Computed values

PBE predicts that a neutral C vacancy (V_C) (site 3 of 3) in rhombohedral C3Ta2Ti2 (R3m) (28-atom host supercell) (remark: doubtful: the average over energy may be far from the value at the Fermi level itself, and can even change the other way) has a density of states within about 0.4 eV of the Fermi energy of 0.557 states/eV per atom. LDA predicts that a substitutional Y impurity at the La site (Y_La) in hexagonal B2LaRu3 (P6/mmm) (x_Y = 16.7%) has a density of states within about 0.4 eV of the Fermi energy of 0.727 states/eV per atom. PBE gives rocksalt NTi a density of states within about 0.4 eV of the Fermi energy of 0.436 states/eV per atom. PBE predicts that a substitutional Li impurity at the Ag site (Li_Ag) (14-fold site) in rhombohedral Ag4InMg3 (R-3m) (substituted fraction x = 1/16) has a density of states within about 0.4 eV of the Fermi energy of 0.256 states/eV per atom. PW91 predicts that NaCl-type AlAs has a density of states within about 0.4 eV of the Fermi energy of 0.384 states/eV per atom. r²SCAN+SOC predicts that a substitutional Zn impurity at the Sc site (Zn_Sc) (site 5 of 5) in trigonal InN5SbSc5 (P3m1) (substituted fraction x = 1/15) has a density of states within about 0.4 eV of the Fermi energy of 0.146 states/eV per atom. rSCAN gives a neutral O interstitial (O_i) in antifluorite Ir2P (24-atom host supercell) a density of states within about 0.4 eV of the Fermi energy of 0.353 states/eV per atom. PW91 predicts that a neutral H interstitial (H_i) in rhombohedral Ni (R-3m) (+1.6% biaxial strain in the (111) plane, 27-atom supercell) has a density of states within about 0.4 eV of the Fermi energy of 1.547 states/eV per atom, an electron spin polarization in an energy window around EF of -64.55 %, a net spin magnetic moment per cell of 16.37 μB and a largest local spin magnetic moment μ_spin of 0.651 μB. LDA gives 1T-TiSe2 (P-3m1) a density of states within about 0.4 eV of the Fermi energy of 0.339 states/eV per atom. vdW-DF-cx predicts that white tin (Sn) has a density of states within about 0.4 eV of the Fermi energy of 0.510 states/eV per atom. PBEsol gives a neutral Ru vacancy (V_Ru) (site 2 of 3) in orthorhombic Al6CuRu5 (Cmmm) (24-atom host supercell) a density of states within about 0.4 eV of the Fermi energy of 0.417 states/eV per atom. PBE gives orthorhombic B2Hf (Cmmm) a density of states within about 0.4 eV of the Fermi energy of 0.093 states/eV per atom, a ħω_p (directional average) of 4.673 eV and a ρ0λ averaged over transport directions of 21.88 10⁻¹⁶ Ω m².